First-principles data

Formula  Space group  System  Functional  Remark  Result
Si  Fd-3m, no. 227  Si PKA, PKA coordinated by 4 Si, 144-atom supercell, 0 K, recoil direction [-1 -0.32 -0.49], 54° from the direction to a bonded neighbor, impact parameter 0.6 Å with the Si atom 4.5 Å ahead, single trajectory, PKA energy 15.7 eV  r²SCAN molecular dynamics  -  E_pot(t = 3.26 fs) − E_pot(perfect crystal) 0.66 eV; E_pot(t = 5.49 fs) − E_pot(perfect crystal) 1.61 eV; E_pot(t = 7.8 fs) − E_pot(perfect crystal) 2.66 eV; E_pot(t = 11.46 fs) − E_pot(perfect crystal) 3.89 eV; E_pot(t = 16.64 fs) − E_pot(perfect crystal) 4.68 eV; E_pot(t = 25.01 fs) − E_pot(perfect crystal) 6.85 eV
Y-doped antipolar orthorhombic Pbca Hf0.5Zr0.5O2 with 6.25% Y on the cation sites and 1.56% charge-compensating O vacancies on the O sites  -  coherent with the (111) plane of the polar phase at -3% biaxial strain, in its own most stable orientation, one SQS supercell (Hf15Zr15Y2O63)  HSE06 on r²SCAN+rVV10 geometries  not checked against measurements  calculated band gap E_g (counting any defect levels) 4.86 eV
GaAs  F-43m  Mg on Ga's site at the Ga core of the perfect 60° dislocation, Burgers vector 1/2⟨110⟩, line along ⟨110⟩, glide plane (111), core structure: glide set, with a 5/7 ring and a single period, one defect per 16.0 Å of line  dielectric-dependent r²SCAN hybrid on r²SCAN geometries  the same calculation in r2SCAN missed its lab check in Si; includes the potential of a charged line, which depends on the cell  dislocation binding energy of the defect with charge -1, positive if attractive 0.70 eV
surface reaction CCCCO_ads → CCC_ads + CO_ads over Mo(110)  -  -  rev-vdW-DF2  this method missed its lab check  transition-state energy relative to the adsorbed reactant 0.63 eV
Si dangling bond (backed by one Ge, one O and one Si) with added O near the interface of HfO2/SiO2 on Si0.75Ge0.25(001) strained to Si  -  0.6 Å deep in Si0.75Ge0.25, from interface 1 at its top (001) face bordering SiO2  TASK  one site in one model; a metastable level in HSE06; a lower structure may be missing; the passivant also bonds to other atoms; the defect moves or rebonds away from this site; the same calculation in HSE06 missed its lab check  +1/0 trap level above the Si0.75Ge0.25 valence band edge 0.47 eV
monoclinic ZrO2  P21/c, no. 14  C at the O position paired with Ge at the Zr position (C_O–Ge_Zr), charge +2, on the O site with 3 Zr at 2.05 to 2.16 Å, atom: Ge with 3 O at 1.90 to 2.27 Å and 1 C at 1.94 Å, part of the defect  r²SCAN ΔSCF  such values missed their lab check  Ge 2p XPS chemical shift vs. Ge on the Zr site (q = 0) -0.85 eV; Ge 2p BE shift due to initial-state effects, relative to the Ge-on-Zr defect at q = 0 -0.44 eV; final-state component of the Ge 2p CLS (vs. Ge_Zr with q = 0) -0.41 eV
the gas-phase dissociative electron attachment e⁻ + TMCTS → C3H13O4Si4⁻ (SMILES C[SiH]1O[SiH]O[SiH](C)O[SiH](C)O1) + CH3  -  parent molecule: 2,4,6,8-tetramethylcyclotetrasiloxane  B2GP-PLYP-D3(BJ)//ωB97X-D3(BJ)  not checked against measurements  thermochemical threshold at 0 K 2.49 eV
NH2/NH-terminated β-Si3N4(0001) (6.0 NH2 nm⁻², 6.0 NH nm⁻²)  -  reaction N-H* + BCl3 → N-BCl2* + HCl (first ligand exchange), A = 1.50 nm² per surface cell  ωB97M-V//r²SCAN+rVV10  r2SCAN+rVV10 missed its lab check on barriers; the saddle may be that of another motion  energy barrier measured from the adsorbed state 0.99 eV; saddle-point energy relative to the separated reactants -0.74 eV; reverse activation energy from the adsorbed products 0.18 eV
bixbyite In2O3  -  Cu at the In position (Cu_In), In sublattice position coordinated by 6 O atoms, mean separation 2.19 Å, total spin magnetization 2 μB (charge state 0), 1 μB (charge state -1), metastable state of the 0 defect  hybrid DFT (HSE06)  -  (-1/0) CTL above the VBM 1.41 eV; (-1/0) CTL below the CBM 1.20 eV
wurtzite GaN with Er on 25% of the cation sites  -  stress-free, one quasi-random Ga36Er12N48 cell  DFT-PBEsol  the same calculation in r2SCAN+rVV10 missed its lab check  high-frequency relative permittivity ε_∞ perpendicular to c 6.36; optical dielectric constant along the c-axis 6.49
pristine monoclinic HfO2(-111) slab after adding 0.8 HCl per nm² as adsorbate  -  surface area of 1.31 nm² per cell  rev-vdW-DF2//r²SCAN+rVV10  -  vacuum-level shift ΔE_vac from the unmodified surface, with the slab-interior potential as reference 0.08 eV
isolated neutral Ge–Pd atom pair  -  lowest-energy state found, with respect to the isolated atoms  scalar-relativistic PBE0  not checked against measurements  pair potential V(r) at r = 0.3 Å 9150.5 eV; pair potential V(r) at r = 0.35 Å 6107.8 eV; pair potential V(r) at r = 0.4 Å 4262.8 eV; pair potential V(r) at r = 0.45 Å 3080.3 eV; pair potential V(r) at r = 0.5 Å 2197.4 eV; pair potential V(r) at r = 0.6 Å 1164.9 eV
InGaZnO4 with an amorphous structure  -  Ga atom (bonded to 5 O; to 6 O without the defect; 3.40 Å from the defect) at interstitial H (charge +1; as a hydroxyl; nearest metals Zn at 2.2 Å, Zn at 2.4 Å, Zn at 2.7 Å, In at 2.7 Å and In at 2.9 Å)  HSE06 on r²SCAN geometries  such values missed their lab check; a learned potential made the glass; the sign means little, as η is near 1  gallium-71 quadrupolar coupling C_Q 16.9 MHz
gas-phase reaction MoH2Cp2 + Si(O)(OSiH3)2 → MoH(OSiH(OSiH3)2)Cp2  -  second reactant: a molecular model of a silanone, which is an Si=O; surface modeled: silica  transition-state theory with Eckart tunneling on ωB97M-V//ωB97X-D3(BJ)  not checked against measurements; overstated, as the saddle lies below the reactants  log₁₀ reaction probability per collision (100 °C, high-pressure limit) -2.6; log₁₀ reaction probability per collision (200 °C, high-pressure limit) -3.5; log₁₀ reaction probability per collision (300 °C, high-pressure limit) -4.0; log₁₀ reaction probability per collision (400 °C, high-pressure limit) -4.4
the reaction Ru(Me-amd)2(CO)2* → Ru(CH3NC(CH3)NCH2)(Me-amd)(CO)2* + H* on Ru(0001) precovered with 5.0 H per nm²  -  1.59 nm² cell, Me-amd: N,N'-dimethylacetamidinate  harmonic transition-state theory on RPBE//rev-vdW-DF2  the search may have missed a lower arrangement of the layer; may be too fast, as any rise to the separated fragments isn't counted  log₁₀ of the forward rate constant k_f (s⁻¹) at 200 °C 7.6; log₁₀ of the forward rate constant k_f (s⁻¹) at 300 °C 8.7; log₁₀ of the forward rate constant k_f (s⁻¹) at 400 °C 9.4; log10(reaction probability per collision from the gas) at 300 °C, site blocking by the layer ignored -14.6
YAG (Y3Al5O12)  Ia-3d  B on O's site  DD-RSH-CAM  the host's gap may be too wide  (+2/+3) CTL above the VBM 5.36 eV; (+2/+3) CTL below the CBM 2.73 eV; (-1/0) CTL above the VBM 5.79 eV; (-1/0) CTL below the CBM 2.30 eV; (-2/-1) CTL above the VBM 6.82 eV; (-2/-1) CTL below the CBM 1.27 eV